DFT results

cubic nickelous oxide, neutral Ni vacancy, Ni-rich regime
functional: r²SCAN+U
E_form: 3.7 eV

Ti4O5 in I4/m
functional: r2SCAN meta-GGA
volume: 10 Å³/atom

InLa2O2 in I4/mmm
functional: r2SCAN meta-GGA
shear modulus: 31 GPa
Young's modulus of elasticity: 79 GPa

MnPr2N3 in Immm
functional: r²SCAN+rVV10
remark: 4f moments left out
largest atomic magnetic moment: 2.87 μ_B
J_s: 0.00 T
absolute value of the spin polarization at E_F: 0.00 %
energy of the lowest non-ferromagnetic order relative to the ferromagnetic state: -177 meV per magnetic atom

InCd2AgSe4 in I-42m, (101) surface plane
functional: the study of adsorption in HSE06+D4 (starting from r²SCAN+rVV10's structures)
remark: at this coverage
HSE06+D4 adsorption energy of hydrogen: 1.00 eV

Sc2GeTe4 in C2/m, substitutional P impurity at the Te site
functional: the study of a defect (r²SCAN+rVV10, against HSE06's band edges)
defect formation enthalpy at mid-gap E_F under the growth conditions most favourable to the defect: 0.62 eV
defect formation energy E_f (most stable site, E_F at mid-gap, growth conditions favoring the defect): 0.62 eV

VSe2I2 in C2/m, (11-2) surface plane
functional: r²SCAN+rVV10
surface formation energy: 0.2 J m-2

SnGe4O9 in C2, (100) surface
functional: r2SCAN meta-GGA
E_vac − E_VBM: 6.3 eV

Ta2Nb5Co6 in R-3m, dilute Ti solute
functional: r2SCAN meta-GGA
ΔH_sol(Ti on Nb site): -0.51 eV
ΔH_sol(Ti on Nb site) at saturation: 0.08 eV
change in supercell volume on replacing one niobium atom with titanium: -3.0 Å³

Cd3HgTe4 in I-42m, interstitial Cl atom
functional: r²SCAN+rVV10
remark: may include the filling of a band
single-atom chlorine binding energy in the host: -0.38 eV

Cr12SrBa17S36 in C2, (010) surface plane
functional: r2SCAN meta-GGA
surface formation energy: 0.6 J m-2

InCu5Pt6 in C2/m
functional: r2SCAN meta-GGA
magnetic moment: 0.0 μB per atom